We ran r2SCAN on vanadium-site Zr in cubic WV (space group Pm-3m) (1 in 16) and found that its lattice parameter a is 3.084 Å, its avg. dopant–NN distance (8 neighbors) is 2.744 Å and its relative variation of the volume per atom is 1.715 %.
When the (110) surface of Ta3MnRu2 (space group P4/mmm) (4.3 Å film) is calculated with MACE-MPA-0 (machine-learned potential), the specific surface energy is 2.12 J/m2.
We ran PBEsol on neutral antisite Ti on the W sublattice in rhombohedral Ta2WTi2C5 (space group R3m) (40-atom cell, from the pure elements) and found that its defect formation enthalpy ΔHf is -2.52 eV.
When Mo-site Ti in tetragonal Ni2CoMoSi5 (space group I-4m2) (1 in 5) is calculated with AM05 (remark: doubtful: it includes the strain energy of another functional's geometry), the substitutional energy is -1.69 eV.
We ran rev-vdW-DF2 on the (001) surface of CsLiI2 (space group P4/nmm) (10.5 Å film) and found that its electron affinity χ is 1.84 eV.
We ran HSE06 on a (1 0 0)-oriented surface of orthorhombic PdHf2Si2 (space group Immm) (5.7 Å film) and found that its DOS within ~0.2 eV of EF is 0.443 states/eV per atom.
We ran r²SCAN+rVV10 on monoclinic Zn2Pb3S2Te3 (space group Cm) and found that its CBM effective mass is 0.27 m_0.
We ran PBEsol on orthorhombic Tl2S2Te (space group Cmc2_1) (remark: doubtful: the gap is so narrow that the bands may be inverted) and found that its CBM effective mass is 0.24 m_0.